r2SCAN-D4/SMD//B3LYP-D4 with 12 explicit outer waters predicts that the aqueous equilibrium [Ni(H2O)6]²⁺ + C3H3NS ⇌ [Ni(C3H3NS)(H2O)5]²⁺ + H2O (ligand, in any protonation state: thiazole) (remark: the same calculation in ωB97M-V/SMD missed its lab check; the method's mean absolute error on like measurements is 1.9 log units) has a log10 of the binding constant at 25 °C of 5.4. transition-state theory on ωB97M-V//r2SCAN+rVV10 predicts that the reaction NH2* + triazole → C2H2N3* + NH3 (triazole = 1,2,4-triazole) on amorphous Si3N4 with 4.3 NH2 and 4.3 NH per nm² (1.16 nm² cell, gas at 10 Pa) (remark: r2SCAN+rVV10 missed its lab check on sticking probabilities; a lower path may exist; its edge-sharing tetrahedra may be unusually reactive; one patch of a glass that a learned potential made; the slab has a lower form) has a Arrhenius activation energy of the reaction from the adsorbed state (250 °C) of 1.43 eV, a log10 of the rate constant of the reaction from the adsorbed state in s⁻¹ (250 °C) of -1.4, a log10 of the reverse rate constant in s⁻¹ (250 °C) of 0.1 and a log10 of the reaction probability per collision (250 °C) of -8.8. transition-state theory on rev-vdW-DF2//r2SCAN+rVV10 predicts that the reaction H(g) + NH2* → NH* + H2(g) (abstraction by a radical) at a surface Si atom on otherwise hydrogen-covered 4H-SiC(11-20) (H bonded to a neighbouring C, A = 1.07 nm² per cell) (remark: r2SCAN+rVV10 missed its lab check on barriers) has a log10 of the rate of crossing the barrier in s⁻¹ (from the gas at 1 Torr, per free site, 1100 °C) of 4.4, a log10 of the rate of crossing the barrier in s⁻¹ (from the gas at 1 Torr, per free site, 1350 °C) of 4.5 and a log10 of the rate of crossing the barrier in s⁻¹ (from the gas at 1 Torr, per free site, 1600 °C) of 4.6. r2SCAN+rVV10 gives a (100)-oriented TiO2/GeO2 superlattice in the rutile structure (alternating 3 and 3 cation layers, stress-free, space group P2/m) (remark: not checked against measurements) a share of O in the valence band edge of 0.99, a share of Ti in the conduction band edge of 0.81, a share of Ge in the conduction band edge of 0.10 and a share of O in the conduction band edge of 0.09.